DFT results

## 3C-SiC, Mn_Si defect, 3C polytype, charge -2, spin 5/2, about Td symmetry, nucleus: C with 4 Si at 1.88 to 1.90 Å, 3.61 Å from the atom with the most spin, mean of 12 alike
DD-PBE0 on HSE06 geometries results
¹³C Fermi contact term a: 0.29 MHz
dipolar part of the ¹³C hyperfine interaction, (A∥ − A_iso)/2: 0.36 MHz
spin density integrated over the atom's Voronoi cell: 0.005 electrons